Simulation summary

* a-SiO<sub>2</sub> (4.1 OH/nm²), loss peak (mostly the antisymmetric Si-H stretch of SiH3 bonded to O) in the infrared difference spectrum (after less before, reacting groups only, field normal to the surface, 20 cm-1 line width) of the step O-H* + O-SiH3* → (O)2SiH2* + H2 (earlier: SiH3(NiPr2) binds at O-H and loses NiPr2 as HNiPr2), 1.5 nm² surface cell: r²SCAN+rVV10 (remark: not checked against measurements; one small patch, and a learned potential made the glass; the product may have lower forms) infrared intensity lost (per cell, as that of one line of the same height) 39 km/mol
* monoclinic zirconium dioxide (space group P2<sub>1</sub>/c), vacancy–F complex (V<sub>O</sub>–F<sub>O</sub>), charge -1, on the O site with 4 Zr at 2.15 to 2.27 Å and the O site with 3 Zr at 2.05 to 2.16 Å, atom: F with 3 Zr at 2.13 to 2.28 Å and 3 O at 2.54 to 2.71 Å, part of the defect: HSE06 ΔSCF on r²SCAN geometries (remark: such values missed their lab check, which had only other elements) core-level F 1s binding-energy shift (relative to F on O's site at charge +1) -0.77 eV
* 4H-SiC(0001) surface with one OH group bonded to each topmost Si, Mo(CO)6 adsorbed, supercell area 0.98 nm², p<sub>gas</sub> = 10 Pa: transition-state theory on rev-vdW-DF2//r²SCAN+rVV10 (remark: not checked against measurements; on the hexagonally stacked one of this polytype's two terraces) log10 of the equilibrium fractional coverage by the intact molecule, ignoring reactions (250 °C) -10.6
* Ti(cyclo[CCHCHCHCH]) adsorbed on N/Ti-terminated TiN(100): RPBE//rev-vdW-DF2 (remark: the same calculation in rev-vdW-DF2 missed its lab check) formation energy (against Ti(s), CH4(g) and H2(g)) 7.27 eV
* P2 adsorbed on Ni-terminated δ-Ni2Si(100) (axes b < a < c): rev-vdW-DF2 shortest bond from adsorbate P to surface Ni 2.19 Å, shortest bond from adsorbate P to surface Si 2.45 Å, P-P bond length within the adsorbate 2.28 Å
* pristine Mo(110), O atom (in C10H14CuO4; bonded to C, and to 2 Mo of the surface; O-C 1.45 Å, O-surface Mo 2.10 to 2.18 Å) of the adsorbed product of the step Cu(acac)2 → Cu(acac)* + acac*, adsorption density 0.89 nm⁻²: r²SCAN ΔSCF on r²SCAN+rVV10 geometries (remark: its lab check passed, but had no case like this; the product may have lower forms) core-level O 1s binding energy (from the Fermi level, calibrated to one measured line) 531.07 eV
* supported Pd_6 cluster on Ru(0001) with a quarter-monolayer (2×2) adlayer of hcp-site O, energetically preferred flat adsorption geometry: r²SCAN+rVV10 (remark: the slab's magnetism may be an artefact) shortest Pd-Pd distance within the cluster 2.69 Å, shortest distance to a surface Ru atom 2.61 Å, net Bader charge on the cluster -0.39 e, net Hirshfeld spin moment on the cluster 0.0 μB, adhesion energy against the free cluster frozen in this shape (positive if bound) 15.26 eV
* aqueous [BiF(OH)(H2O)3]⁺ ion, distorted square pyramidal, S = 0: B3LYP-D4/C-PCM with no outer waters O-H bond length of the most positive H 0.973 Å, zero-point energy 224.0 kJ/mol, coordination number of Bi 5
* amorphous InGaZnO<sub>4</sub> surface with an OH density of 6.9 nm⁻², reaction O-Zr(NMe2)3* + H2O → O-Zr(NMe2)2(OH)* + HNMe2 (co-reactant's ligand exchange; following O-H* + Zr(NMe2)4 → O-Zr(NMe2)3* + HNMe2; the grafted Zr is bonded to one O and one OH of the surface), 1.16 nm² supercell: transition-state theory on r²SCAN+rVV10 (remark: this method missed its lab check on barriers; a higher saddle may lie on the way; a lower path may exist; one patch of a glass that a learned potential made) log10 of the rate constant of crossing the barrier in s⁻¹ (from the adsorbed state, 100 °C) 4.4, log10 of the rate constant of crossing the barrier in s⁻¹ (from the adsorbed state, 200 °C) 6.2, log10 of the rate constant of crossing the barrier in s⁻¹ (from the adsorbed state, 300 °C) 7.4, log10 of the rate constant of crossing the barrier in s⁻¹ (from the adsorbed state, 400 °C) 8.2
* monoclinic hafnia (space group P2<sub>1</sub>/c), Hf-site Ag, total magnetization (μB): 0 for q = +1, 1 for q = 0: HISS (remark: one charge is never the lowest (negative U)) mass-weighted displacement ΔQ between the charge states (+1/0) 4.63 amu^½ Å, largest displacement of an atom between the charge states (+1/0) 0.69 Å
* Sn atom at an interstitial site inside a suspended 1T-SnSe<sub>2</sub> monolayer: HSE06 (remark: the same atoms are lower as another defect; a carrier spreads over the cell; such sites, shapes and spins missed their lab check) net spin moment (charge +1) 1 μB
* rhombohedral Al<sub>2</sub>O<sub>3</sub> (aluminum oxide) (space group R-3c), corundum-type, [0001] tensile loading, remaining stresses kept at zero: HSE06 on r²SCAN geometries (remark: the same calculation in r2SCAN missed its lab check; in r2SCAN an instability sets in before the peak) ideal tensile strength (estimated at r2SCAN's peak strain) 66.3 GPa